With r2SCAN-D4//PBE0-D3(BJ), we obtain for the gas-phase reaction Fe(OAc)3 → Fe(OAc)2 + OAc (remark: not checked against measurements) a BDE at 298 K of 305.3 kJ/mol.
With CCSD(T)//PBE0-D3(BJ), we obtain for the gas-phase reaction BCl2(iPr-amd) → BCl2 + iPr-amd (iPr-amd: N,N'-diisopropylacetamidinato) (remark: not checked against measurements) a BDE at 298 K of 522.1 kJ/mol.